Simulation summary

compound; system; theory; remark; result
amorphous MoO3 with 4.1 OH per nm² (a model of molybdenum's native oxide), carrying the product of O-H* + MoO2(acac)2 → O-MoO2(acac)* + Hacac; reaction MoO2(acac)* + H2 → (MoO2(acac)·H2)* (with its H-H bond parted), in-plane cell area 1.46 nm²; HSE06-D3(BJ)//r2SCAN+rVV10; "not checked against measurements; one patch of a glass that a learned potential made; the precursor's own reaction is doubtful"; reaction energy to the adsorbed products, relative to the separated reactants -0.88 eV
amorphous HfO2 with 6.7 OH per nm²; reaction SiMe2(nOct)(NMe2) → SiMe2(nOct)* + NMe2* (SiMe2(nOct)(NMe2) = (dimethylamino)dimethyl(octyl)silane), 2.39 nm² cell; rev-vdW-DF2//r2SCAN+rVV10; "not checked against measurements; one patch of a glass that a learned potential made; other bonds change too"; reaction energy to the adsorbed products, relative to the separated reactants -0.68 eV
wurtzite CoO(0001) with 5.7 bridging OH per nm² (a model of cobalt's native oxide); "reaction Ru(tmm)(CO)3 → Ru(tmm)(CO)2* + CO (Ru(tmm)(CO)3 = tricarbonyl(trimethylenemethane)ruthenium) at a full inhibitor layer of ethanol (bound by EtOH + OH* → C2H5O* + H2O; 5.7 per nm²), less one molecule per cell,, 1.40 nm² cell"; HSE06-D3(BJ)//r2SCAN+rVV10; not checked against measurements; "reaction energy to the adsorbed products, relative to the separated reactants 1.91 eV; overall reaction energy, separated reactants to separated products 1.92 eV"
Si(100)-(2×1), with one H on each dimer atom, carrying the product of Mo(PhEt)2 → Mo(PhEt)* + PhEt (with further changes of bonds); reaction MoH2(PhEt)* + H2 → MoH2(H2)* + PhEt, in-plane cell area 1.18 nm²; HSE06-D3(BJ)//r2SCAN+rVV10; "not checked against measurements; a structure isn't fully relaxed; the precursor's own reaction is doubtful"; overall reaction energy, separated reactants to separated products 2.88 eV
amorphous SiO2 surface with an OH density of 4.1 nm⁻²; "reaction O-H* + CCTBA → O-Co2(CO)6(C6H10·H)* (CCTBA = dicobalt hexacarbonyl tert-butylacetylene) at a full inhibitor layer of (dimethylamino)trimethylsilane (bound by SiMe3(NMe2) + H* → SiC3H9* + C2H7N; 2.8 per nm²), less one molecule per cell,, in-plane cell area 1.45 nm²"; rev-vdW-DF2//r2SCAN+rVV10; "not checked against measurements; one patch of a glass that a learned potential made; the slab has a lower form"; reaction energy to the adsorbed products, relative to the separated reactants 1.27 eV
hydroxylated (0001) surface of hexagonal La2O3 with 10.0 OH groups per nm²; "reaction HfCl4 → HfCl3* + Cl* at a full inhibitor layer of butanethiol (bound by BuSH + OH* → C4H9S* + H2O; 5.8 per nm²), in-plane cell area 1.20 nm²"; ωB97M-V//r2SCAN+rVV10; "not checked against measurements; includes a rearrangement of the surface; other bonds change too; the inhibitors move aside, over an unknown barrier; the slab has a lower form; the surface has many forms, and lower ones may exist"; reaction energy to the adsorbed products, relative to the separated reactants 0.88 eV
pristine Cu(111); "reaction HfCl4 → HfCl3* + Cl* at a full inhibitor layer of butyltrihydroxysilane (bound by Si(nBu)(OH)3 → SiC4H11O3* + ½ H2; 5.4 per nm²), in-plane cell area 1.48 nm²"; r2SCAN+rVV10; "not checked against measurements; includes a rearrangement of the surface; other bonds change too; the reference layer relaxed to a lower form"; reaction energy to the adsorbed products, relative to the separated reactants 0.20 eV
pristine Mo(110); "reaction InCp → C5H4In* + H* (by C-H scission; InCp = (cyclopentadienyl)indium) at a full inhibitor layer of butanethiol (bound by BuSH → C4H9S* + ½ H2; 5.9 per nm²), in-plane cell area 1.54 nm²"; r2SCAN+rVV10; "not checked against measurements; the inhibitors move aside, over an unknown barrier"; reaction energy to the adsorbed products, relative to the separated reactants 1.04 eV